Q: What does r2SCAN meta-GGA give for tetragonal LiY4Ni3 (I4/mmm, no. 139)?
A: The majority-minus-minority spin polarisation of the current is 0.00 %, the minimum directional plasma frequency is 3.51 eV, the max. eigenvalue of the ω_p tensor is 4.23 eV, the resistivity × mean free path (ρλ) is 13.5 10⁻¹⁶ Ω m², the resistivity × electron MFP, best axis is 12.4 10⁻¹⁶ Ω m² and the ρλ figure of merit along the least favorable axis is 16.6 10⁻¹⁶ Ω m².

Q: What does r2SCAN meta-GGA give for CuAu3 (Pm-3m)?
A: The majority-minus-minority spin polarisation of the current is 0.00 %, the minimum directional plasma frequency is 7.85 eV, the max. eigenvalue of the ω_p tensor is 7.85 eV, the resistivity × mean free path (ρλ) is 10.1 10⁻¹⁶ Ω m², the resistivity × electron MFP, best axis is 10.1 10⁻¹⁶ Ω m² and the ρλ figure of merit along the least favorable axis is 10.1 10⁻¹⁶ Ω m².

Q: What does r2SCAN meta-GGA give for trigonal ordered Sr0.5Ca0.5Si2 (P-3m1, no. 164)?
A: The majority-minus-minority spin polarisation of the current is 0.00 %, the minimum directional plasma frequency is 2.33 eV, the max. eigenvalue of the ω_p tensor is 3.14 eV, the resistivity × mean free path (ρλ) is 41.1 10⁻¹⁶ Ω m², the resistivity × electron MFP, best axis is 34.7 10⁻¹⁶ Ω m² and the ρλ figure of merit along the least favorable axis is 65.0 10⁻¹⁶ Ω m².

Q: What does r2SCAN meta-GGA give for orthorhombic Sr3Si4 (Immm, no. 71)?
A: The majority-minus-minority spin polarisation of the current is 0.00 %, the minimum directional plasma frequency is 2.05 eV, the max. eigenvalue of the ω_p tensor is 4.40 eV, the resistivity × mean free path (ρλ) is 24.0 10⁻¹⁶ Ω m², the resistivity × electron MFP, best axis is 12.8 10⁻¹⁶ Ω m² and the ρλ figure of merit along the least favorable axis is 43.5 10⁻¹⁶ Ω m².

Task: estimate the r2SCAN meta-GGA result for tetragonal CaNb2Ru3 (P4/mmm, no. 123).
Answer: majority-minus-minority spin polarisation of the current 0.00 %, minimum directional plasma frequency 2.29 eV, max. eigenvalue of the ω_p tensor 2.43 eV, resistivity × mean free path (ρλ) 34.3 10⁻¹⁶ Ω m², resistivity × electron MFP, best axis 34.1 10⁻¹⁶ Ω m² and ρλ figure of merit along the least favorable axis 34.3 10⁻¹⁶ Ω m²

Task: estimate the r2SCAN meta-GGA result for monoclinic Nb2NiAs (P21/m, no. 11).
Answer: majority-minus-minority spin polarisation of the current 0.00 %, minimum directional plasma frequency 2.60 eV, max. eigenvalue of the ω_p tensor 3.70 eV, resistivity × mean free path (ρλ) 16.6 10⁻¹⁶ Ω m², resistivity × electron MFP, best axis 12.2 10⁻¹⁶ Ω m² and ρλ figure of merit along the least favorable axis 24.3 10⁻¹⁶ Ω m²

Task: estimate the r2SCAN meta-GGA result for WC-type MoC.
Answer: majority-minus-minority spin polarisation of the current 0.00 %, minimum directional plasma frequency 3.90 eV, max. eigenvalue of the ω_p tensor 4.39 eV, resistivity × mean free path (ρλ) 17.2 10⁻¹⁶ Ω m², resistivity × electron MFP, best axis 15.9 10⁻¹⁶ Ω m² and ρλ figure of merit along the least favorable axis 20.6 10⁻¹⁶ Ω m²

Task: estimate the r2SCAN meta-GGA result for hexagonal MgB2.
Answer: majority-minus-minority spin polarisation of the current 0.00 %, minimum directional plasma frequency 6.77 eV, max. eigenvalue of the ω_p tensor 7.30 eV, resistivity × mean free path (ρλ) 9.3 10⁻¹⁶ Ω m², resistivity × electron MFP, best axis 8.6 10⁻¹⁶ Ω m² and ρλ figure of merit along the least favorable axis 11.1 10⁻¹⁶ Ω m²

Q: What does r2SCAN meta-GGA give for hexagonal V2SiC (P63/mmc, no. 194)?
A: The majority-minus-minority spin polarisation of the current is 0.00 %, the minimum directional plasma frequency is 3.34 eV, the max. eigenvalue of the ω_p tensor is 3.56 eV, the resistivity × mean free path (ρλ) is 15.8 10⁻¹⁶ Ω m², the resistivity × electron MFP, best axis is 15.2 10⁻¹⁶ Ω m² and the ρλ figure of merit along the least favorable axis is 16.9 10⁻¹⁶ Ω m².

Q: What does r2SCAN meta-GGA give for LiY4Mg3 (R-3m)?
A: The majority-minus-minority spin polarisation of the current is 1 %, the minimum directional plasma frequency is 3.02 eV, the max. eigenvalue of the ω_p tensor is 3.09 eV, the resistivity × mean free path (ρλ) is 16.4 10⁻¹⁶ Ω m², the resistivity × electron MFP, best axis is 16.3 10⁻¹⁶ Ω m² and the ρλ figure of merit along the least favorable axis is 16.5 10⁻¹⁶ Ω m².

Q: What does r2SCAN meta-GGA give for orthorhombic Ta2Au (Fmmm, no. 69)?
A: The majority-minus-minority spin polarisation of the current is 0.00 %, the minimum directional plasma frequency is 4.63 eV, the max. eigenvalue of the ω_p tensor is 6.40 eV, the resistivity × mean free path (ρλ) is 9.9 10⁻¹⁶ Ω m², the resistivity × electron MFP, best axis is 8.1 10⁻¹⁶ Ω m² and the ρλ figure of merit along the least favorable axis is 17.4 10⁻¹⁶ Ω m².

Task: estimate the r2SCAN meta-GGA result for tetragonal Ti3Ag2 (I4/mmm, no. 139).
Answer: majority-minus-minority spin polarisation of the current -14 %, minimum directional plasma frequency 1.90 eV, max. eigenvalue of the ω_p tensor 2.47 eV, resistivity × mean free path (ρλ) 22.6 10⁻¹⁶ Ω m², resistivity × electron MFP, best axis 20.0 10⁻¹⁶ Ω m² and ρλ figure of merit along the least favorable axis 30.7 10⁻¹⁶ Ω m²